RPBE gives a single indium atom on the (0001) face of cobalt (unreacted with the surface) (remark: the same calculation in r2SCAN+rVV10 missed its lab check) an adatom binding energy E_b, free-atom reference (positive = bound) of 2.41 eV.
r²SCAN+rVV10 predicts that a slab model of the antipolar orthorhombic Pbca HfO₂ (100) surface (free-standing, 6 cation layers) (indexed on a 10.0 × 5.2 × 5.0 Å cell, at +1.5% biaxial strain, bare) (remark: not checked against measurements; it may have no barrier to the lower form; only metastable) has a mean bond length in cation plane 1 from each surface, averaged over both sides of 2.075 Å, a mean bond length in cation plane 2 from each surface, averaged over both sides of 2.140 Å and a mean bond length in cation plane 3 from each surface, averaged over both sides of 2.146 Å.
harmonic transition-state theory on r²SCAN+rVV10//rev-vdW-DF2 gives the surface reaction CH₃C(CH)CC(CH₂)CH₃* + O* ⟶ CH₃C(CH)CC(CH)CH₃* + OH* on the Ru(101̄1) slab (remark: the same calculation in rev-vdW-DF2 missed its lab check on barriers) a log10 of the forward rate coefficient in s⁻¹ per surface site at 200 °C, for unit coverages of the reactants of -2.7, a log10 of the forward rate coefficient in s⁻¹ per surface site at 300 °C, for unit coverages of the reactants of 0.2, a log10 of the forward rate coefficient in s⁻¹ per surface site at 400 °C, for unit coverages of the reactants of 2.2 and a log10 k_b (s⁻¹ per site, unit coverages) at 300 °C of 0.9.
B2GP-PLYP-D3(BJ)//ωB97X-D3(BJ) predicts that the gas-phase ion-pair formation e⁻ + EtCOMe → CH3CHC(O)CH3⁺ (rearranged) + H⁻ + e⁻ (parent molecule: 2-butanone) (remark: not checked against measurements) has a thermodynamic threshold (T = 0 K) of 10.18 eV.
r²SCAN on HSE06 geometries gives a nearest-neighbor C_N–V_O pair in disilicon dinitride oxide (space group #36) (charge 0, spin 1/2, about C1 symmetry, nucleus: Si with 2 N at 1.76 to 1.77 Å and 1 C at 1.84 Å, 1.84 Å from the atom with the most spin) (remark: the isotropic part lacks core polarization) a ²⁹Si isotropic hyperfine coupling constant of 37.8 MHz and a b(²⁹Si) (A∥ = a + 2b) of 1.16 MHz.
harmonic transition-state theory on RPBE//rev-vdW-DF2 predicts that the reaction acac* + N2H4* → Hacac* + NH2NH* on Ir(111) (Hacac: acetylacetone (enol), acac: acetylacetonate) has a log10 of the forward rate coefficient in s⁻¹ per surface site at 200 °C, for unit coverages of the reactants of 9.5, a log10 of the forward rate coefficient in s⁻¹ per surface site at 300 °C, for unit coverages of the reactants of 10.0, a log10 of the forward rate coefficient in s⁻¹ per surface site at 400 °C, for unit coverages of the reactants of 10.4 and a log10 k_b (s⁻¹ per site, unit coverages) at 300 °C of 9.8.
HSE06 gives the Fe_In-H complex near the amorphous Al₂O₃/bixbyite In₂O₃(001) interface (3.7 Å into the bixbyite In2O3 from interface 1) (remark: one site in one model; one charge is only metastable; this method missed its lab check) a thermodynamic charge transition level ε(+1/0) above the valence-band maximum of bixbyite In₂O₃ of 2.76 eV.
rev-vdW-DF2 predicts that the reaction Ti(N(CH3)2)3(NH3)(Cp)* → Ti(N(CH3)2)2(NH3)(Cp)* + N(CH3)2* on N/Ti-terminated TiN(100) (remark: this method puts whole depositions too far uphill) has a reaction energy for separately adsorbed reactants and products of -0.41 eV.